DFT results

- InGaAs2, recoiling As atom, CuAu-ordered zinc blende structure, bonded to 2 Ga and 2 In, 144-atom cell at 0 K, kicked about 3° off [1-1-1], 66° from pointing at a bonded neighbour, on a line that passes 2.3 Å from the As atom 3.7 Å ahead, one trajectory after a recoil of 10.9 eV: r2SCAN molecular dynamics minimum Ga–In distance reached in the cell 2.71 Å, In–In distance of closest approach in the simulation cell 2.80 Å